Simulation summary

* amorphous HfSiO4, interstitial H, mean over sites: DFT-HSE06 (remark: this method failed its lab check; a learned potential made the glass) transition level ε(+1/-1) measured from the VBM 4.02 eV, transition level ε(+1/-1) measured down from the CBM 1.92 eV